Crystal, Symmetry, Case, Method, Remark, Result
reaction N2H4* → 2 NH2* on Ru(0001) precovered with 1.3 PhEt per nm², -, "1.59 nm² cell, PhEt: ethylbenzene", RPBE//rev-vdW-DF2, not checked against measurements, "surface reaction energy ΔE, each adsorbate in its own cell -1.66 eV"
Al3Ni, No. 62, interstitial Al (Al_i), r²SCAN + transition-state theory with r²SCAN vibrations, this method missed its lab check on diffusion in compounds; its lowest form is Al on Ni's site plus Ni interstitial, base-10 logarithm of the c-axis defect diffusivity in cm²/s at 300 °C -7.3
α-cristobalite SiO2(101) with 4.9 single silanols per nm², -, "band of the bend of OH bonded to Si (the higher in wavenumber of 2 such; one mode per cell) at the reacting site after the step O-HfCl3* + N2H4 → O-HfCl2(NHNH2)* + HCl (earlier: HfCl4 binds at O-H and loses Cl as HCl), 1.6 nm² cell", rev-vdW-DF2, such values missed their lab check in r2SCAN+rVV10; the product may have lower forms, harmonic wavenumber 1077 cm^-1
Si, Fd-3m, "cleavage through a sheet of interstitial H in the (111) plane, 7.8 H per nm² or 1 per primitive cell of the plane, neutral cell, cut between atomic planes 2.36 Å apart", r²SCAN+rVV10 on r²SCAN geometries, not checked against measurements; the guests' form in the crystal is probably only metastable, "W_sep(with H) − W_sep(pure) per H atom for rigid cleavage -2.17 eV; σ_max of the rigid traction–separation curve (estimated at the r²SCAN peak position) 7.73 GPa; peak traction change Δσ_max/σ_max,0 relative to the pure crystal (estimated at the r²SCAN peak opening) -66.0 %"
amorphous In-Ga-Zn oxide (In:Ga:Zn = 1:1:4), -, "O atom (bonded to 1 Ga and 2 Zn at 1.85 to 1.90 Å), defect-free, quenched sample 3", HSE06 on r²SCAN geometries, such values missed their lab check; a learned potential made the glass, electric quadrupole coupling constant C_Q of the O-17 nucleus 4.07 MHz
gaseous MgClBr, -, name: bromochloromagnesium, CCSD(T)//ωB97X-D3(BJ), -, VIE 10.96 eV
wurtzite ZnO with 50% Ca on the cation sublattice, -, "stress-free, one quasi-random Zn24Ca24O48 cell", HSE06 on r²SCAN+rVV10 geometries, this method missed its lab check, calculated band gap (counting any defect levels) 3.6 eV
wurtzite gallium mononitride, No. 186, "complex of a P dopant on a N site and the N vacancy (P_N–V_N), charge +3, atom: P with 4 Ga at 2.17 to 2.25 Å, part of the defect", PBEsol ΔSCF on r²SCAN geometries, "such values missed their lab check, which had only other elements", P 2p BE shift referenced to the phosphorus-on-gallium defect with charge +2 -4.29 eV